Computed values

DFT-r2SCAN run on antifluorite Rb2S [No. 225], -3% biaxial strain in the (001) plane finished: lowest optical phonon at the zone centre (negative if imaginary) = 80.90 cm⁻¹
MEAM (force field) run on SiC7 [P-43m], +1.6% biaxial strain in the (001) plane finished: lowest optical phonon at the zone centre (negative if imaginary) = 507.1 cm⁻¹
DFT-PBEsol run on C7Si5 [C2] finished: lowest optical phonon at the zone centre (negative if imaginary) = 256.2 cm⁻¹
SevenNet-l3i5 (machine-learned potential) run on Sr2PbHfO6 [No. 225] finished: lowest optical phonon at the zone centre (negative if imaginary) = -173.6 cm⁻¹
DFT-PBE run on Cs2HfWCl6 [No. 164] finished: lowest optical phonon at the zone centre (negative if imaginary) = -120.9 cm⁻¹
DFT-PBEsol run on Mg2PdZn [No. 123], +1% uniaxial strain along [001], other dimensions held finished: lowest optical phonon at the zone centre (negative if imaginary) = 95.91 cm⁻¹
DFT-PBEsol run on Ca2TiZrO6 [No. 124] finished: lowest optical phonon at the zone centre (negative if imaginary) = -200.9 cm⁻¹
optB88-vdW run on 1T-HfSe2 [P-3m1], +4.5% shear strain between [11-20] and [0001] finished: lowest optical phonon at the zone centre (negative if imaginary) = 87.33 cm⁻¹
DFT-PBE run on KAgBr2 [P-3m1] finished: lowest optical phonon at the zone centre (negative if imaginary) = 46.47 cm⁻¹
GFN1-xTB (tight binding) run on Ge [No. 96], +2.4% uniaxial strain along [110], other dimensions held finished: lowest optical phonon at the zone centre (negative if imaginary) = 53.89 cm⁻¹
PET-MAD-S 1.6 (machine-learned potential) run on ZrTaSi2 [No. 166] finished: lowest optical phonon at the zone centre (negative if imaginary) = 145.7 cm⁻¹
MACE-MPA-0 (machine-learned potential) run on Hf2ZrTiSe8 [No. 111] finished: lowest optical phonon at the zone centre (negative if imaginary) = 52.27 cm⁻¹
SevenNet-l3i5 (machine-learned potential) run on WN [No. 186] finished: lowest optical phonon at the zone centre (negative if imaginary) = 37.21 cm⁻¹
DFT-PBE run on hexagonal LaCl3, -2.4% biaxial strain in the (0001) plane finished: lowest optical phonon at the zone centre (negative if imaginary) = 75.63 cm⁻¹, mean electronic relative permittivity = 3.821, long-wavelength refractive index (mean over directions) = 1.955, birefringence (extraordinary less ordinary index) = 0.082; vs measured: unstrained LaCl3 (hexagonal, P63/m): electronic permittivity 3.71 (single crystal, in the basal plane, IR reststrahlen reflection fit), refractive index 1.9
DFT-PBEsol run on CaSrSn2O6 [No. 38] finished: lowest optical phonon at the zone centre (negative if imaginary) = -89.16 cm⁻¹
PET-MAD-S 1.6 (machine-learned potential) run on Y2ZrNb [No. 25] (remark: doubtful: it relaxed to a cell whose proportions differ from the given one's by over 8%) finished: lowest optical phonon at the zone centre (negative if imaginary) = 40.60 cm⁻¹
DFT-PBEsol run on Sc3AlN4 [No. 123], +2.4% uniaxial strain along [110] finished: lowest optical phonon at the zone centre (negative if imaginary) = -216.2 cm⁻¹
DFT-PBE run on Al5PAs4 [No. 82], -3% biaxial strain in the (001) plane finished: lowest optical phonon at the zone centre (negative if imaginary) = 113.1 cm⁻¹
rev-vdW-DF2 run on trigonal Te [P3221], +0.8% biaxial strain in the (0001) plane finished: lowest optical phonon at the zone centre (negative if imaginary) = 81.56 cm⁻¹
DFT-PBEsol run on CuPt-ordered Ga2PAs [R3m], on the lattice of Al2PAs finished: lowest optical phonon at the zone centre (negative if imaginary) = 69.67 cm⁻¹
DFT (LDA) run on Sb2STe2 [No. 160], +1% biaxial strain in the (0001) plane, other dimensions held finished: lowest optical phonon at the zone centre (negative if imaginary) = 51.33 cm⁻¹
PET-OMat-S (machine-learned potential) run on Co2AgCu2 [R-3m] finished: lowest optical phonon at the zone centre (negative if imaginary) = 50.62 cm⁻¹
DFT-PBE run on AlN, -2.4% biaxial strain in the (10-10) plane finished: lowest optical phonon at the zone centre (negative if imaginary) = 234.4 cm⁻¹, mean electronic relative permittivity = 4.507; vs measured: unstrained AlN (P63mc): electronic permittivity 4.6
DFT-PBE run on SrMgF4 [No. 166] finished: lowest optical phonon at the zone centre (negative if imaginary) = -115.2 cm⁻¹